Calculated properties

r2SCAN+rVV10 gives the etch step (*O)SiF3 + H2O(g) → *OH + SiF3(OH)(g) (H2O breaking the last Si-O back bond; once the site has reacted with 2 HF) on α-quartz SiO2(10-10) at 7.6 vicinal silanol groups/nm² (1.31 nm² supercell) (remark: not checked against measurements) a binding energy of the reactant to the surface (negative if bound) of -0.76 eV, a net energy change from isolated reactants to isolated products of 0.16 eV, an energy of the separated products relative to the separated reactants for the best site found of 0.10 eV, a reaction energy ΔE_r (free reactants to adsorbed products, desorption excluded) of -0.64 eV and an E_des of the gaseous product of 0.80 eV.